[optB88-vdW//rev-vdW-DF2] surface reaction MoF* + H* → Mo* + HF* on the Si-terminated tetragonal MoSi2(112) surface (remark: the same calculation in rev-vdW-DF2 missed its lab check; the saddle is only one stage's, and another may be higher; DFT didn't follow the whole path; the top lies below the separated reactants or products): reaction barrier referenced to the separately adsorbed reactants = 2.10 eV
[rev-vdW-DF2] Mo(110) surface reaction step MoOCl3(s) + Si(CH3)3(s) → MoOCl2(s) + SiCl(CH3)3(s), with (s) denoting an adsorbed surface species (remark: this method missed its lab check; only an estimate, as no saddle converged): reaction barrier referenced to the separately adsorbed reactants = 1.87 eV
[r²SCAN+rVV10//rev-vdW-DF2] reaction Ru(Me-amd)* + H* → Ru* + HMe-amd* on Ru(10-15), HMe-amd: N,N'-dimethylacetamidine, Me-amd: N,N'-dimethylacetamidinate (remark: the same calculation in rev-vdW-DF2 missed its lab check; the saddle is only one stage's, and another may be higher; DFT didn't follow the whole path): reaction barrier referenced to the separately adsorbed reactants = 1.75 eV
[optB88-vdW//rev-vdW-DF2] surface step CH2CO* + O* → CHCO* + OH* on the (111) face of iridium (remark: the same calculation in rev-vdW-DF2 missed its lab check): reaction barrier referenced to the separately adsorbed reactants = 1.21 eV
[rev-vdW-DF2] reaction Rh(Me-amd)(CO)2* + O* → Rh(Me-amd)(CO)* + CO2* on Rh(111), Me-amd: N,N'-dimethylacetamidinate (remark: this method missed its lab check; the saddle is only one stage's, and another may be higher; DFT didn't follow the whole path): reaction barrier referenced to the separately adsorbed reactants = 1.62 eV
[r²SCAN+rVV10//rev-vdW-DF2] the reaction Me-amd* + HI* → HMe-amd* + I* on Ni(111), HMe-amd: N,N'-dimethylacetamidine, Me-amd: N,N'-dimethylacetamidinate (remark: the same calculation in rev-vdW-DF2 missed its lab check): reaction barrier referenced to the separately adsorbed reactants = 0.22 eV
[rev-vdW-DF2] reaction ScCp2Cl* + H* → ScCpCl* + CpH* on Sc/Si-terminated ScSi(010) (axes c < a < b) (remark: this method missed its lab check; the saddle is only one stage's, and another may be higher; DFT didn't follow the whole path): reaction barrier referenced to the separately adsorbed reactants = 1.31 eV
[rev-vdW-DF2] step TiCl2* + H* → TiCl* + HCl* on the Al-terminated γ-TiAl(110) surface (remark: this method missed its lab check): reaction barrier referenced to the separately adsorbed reactants = 2.45 eV
[optB88-vdW//rev-vdW-DF2] surface step N2H4* + Cl* → NH2NH* + HCl* on the (111) face of copper (remark: the same calculation in rev-vdW-DF2 missed its lab check; a lower minimum lies just before the saddle; the top lies below the separated reactants or products): reaction barrier referenced to the separately adsorbed reactants = 1.15 eV
[optB88-vdW//rev-vdW-DF2] ScHI2* + H* → ScI2* + H2* step on the (111) surface of Al3Sc with mixed Al/Sc termination (remark: the same calculation in rev-vdW-DF2 missed its lab check; the saddle is only one stage's, and another may be higher; DFT didn't follow the whole path): reaction barrier referenced to the separately adsorbed reactants = 0.83 eV
[optB88-vdW//rev-vdW-DF2] MoI4* + H* → MoI3* + HI* on Si-terminated Mo5Si3(110) (remark: the same calculation in rev-vdW-DF2 missed its lab check; only an estimate, as no saddle converged): reaction barrier referenced to the separately adsorbed reactants = 1.52 eV
[optB88-vdW//rev-vdW-DF2] formation of CH3CH(CH3)CH3* and Ta(CH3)3Cl* from Ta(CH3CH(CH2)CH3)(CH3)3Cl* and H* on the Al termination of Al3Ta(110) (remark: the same calculation in rev-vdW-DF2 missed its lab check; a lower minimum lies just before the saddle): reaction barrier referenced to the separately adsorbed reactants = 0.63 eV
[optB88-vdW//rev-vdW-DF2] the reaction Si3H8* + Cl* → SiH3SiH2SiH2* + HCl* on Si-terminated NbSi2(10-12) (remark: the same calculation in rev-vdW-DF2 missed its lab check; a lower path, on which other bonds change too, may exist): reaction barrier referenced to the separately adsorbed reactants = 1.73 eV